Within r²SCAN, PtNi3Al4 [P4/mmm] (+0.8% biaxial strain in the (001) plane) (remark: doubtful: it includes the strain energy of another functional's geometry) is found to have an E_strain of 1.949 meV per atom.
VWSi4 [C2/m] (+3% [010] uniaxial strain) was studied in LAK, where its cell volume per atom equals 13 Å3/atom.
Within PBE, Sn5STe4 [I4/mmm] is found to have a cell volume per atom of 31 Å3/atom.
Within SevenNet-l3i5 (machine-learned potential), rubidium ozonide (RbO3) [I4/mcm] is found to have a frequency of the lowest Γ-point optical mode (negative values denote imaginary frequencies) of 40.14 cm-1.
Fe7Si4 [P-6m2] (lattice fixed to that of Fe7Ge4) was studied in LDA, where its mean density of states in a window of roughly ±0.4 eV centred on EF equals 1.055 states/eV per atom, its spin polarisation in the vicinity of the Fermi level equals -31.98 % and its largest on-site spin moment equals 2.211 Bohr magnetons.
K2TaNbO6 [R3m] (at a pressure of 6 GPa) was studied in PBEsol, where its me* equals 0.38 mₑ.
An ultrathin sheet of GeBi2S2Te2 (+3.2% in-plane uniaxial strain perpendicular to the shortest lattice vector) was studied in PBEsol (remark: doubtful), where its E_vac − E_CBM equals 5.0 eV.
Within PBEsol, SnGe2SiO8 [Imm2] (ε_biax = -1.5% in the (100) plane) is found to have an a of 6.310 Å, a b of 6.275 Å, a cell length c of 5.767 Å, a theoretical density of 6.109 g/cm³, an average nearest-neighbour interatomic distance of 1.843 Å and a d_min(Si–first shell) of 1.770 Å.
Within r²SCAN, Zr2Nb3C2N3 [R3m] (at 12 GPa) is found to have a cell volume per atom of 11 Å3/atom.
Within LDA, an ultrathin sheet of GeSb2Se4 (remark: doubtful) is found to have an E_vac − E_CBM of 5.5 eV.
Within LDA, WMoS2Te2 [Cm] is found to have a cell volume per atom of 21 Å3/atom.
ScGaN2 [R-3m] (lattice fixed to that of ScInN2) was studied in PBE (remark: without LO-TO splitting), where its highest optical phonon frequency at Γ equals 544 cm-1.
Within PBE+rVV10L, δ′-NbN [P63/mmc] is found to have a mean density of states in a window of roughly ±0.2 eV centred on EF of 0.201 states/eV per atom.
MnFeNi2 [Pmmm] (-2% biaxial strain in the (100) plane) was studied in PBE, where its maximum distance from Mn to its first-shell neighbors equals 2.672 Å and its lattice strain Δd/d0 of the (100) planes equals 1.772 %.
Within LDA, H2NiO2 [P3m1] (remark: not the ground state) is found to have a net spin moment of 0.4 μ_B/atom.
Within PBE, Li2InPb [Fm-3m] (+3% equibiaxial strain in (001), other strain components zero) is found to have an E_strain of 7.934 meV per atom and an average in-plane stress (tensile positive) of 1.608 GPa.